According to PBEsol, a neutral Zr self-interstitial in ordered Hf₀.₂₅Zr₀.₇₅O₂ in I4̄2m, #121 (24-atom cell) has a largest atomic shift in the host crystal of 0.225 Å. According to PBEsol, the alpha-TiPt(001) surface (14.5 Å film) has a mean distance to the closest neighbouring atom of 2.694 Å, a slab thickness between the outermost nuclei of 12.36 Å and a separation of the closest pair of atoms of 2.662 Å.